At the ωB97M-V/SMD//B3LYP-D4 level, the aqueous cleavage of the Si-F bond of Si(OSiH3)3-F (a cluster model of fluorinated SiO2) by water (helped by NH3) (3 further explicit waters, etchant at 1 mol/L, associative path) (remark: this method missed its lab check; the change with temperature is unreliable) shows a Δ‡G at 80 °C (greatest increase from the reactants or any preceding local minimum) of 59.8 kJ mol⁻¹ and a log10 of the Eyring rate constant per bond (s⁻¹) at 80 °C and 1 M etchant of 4.0.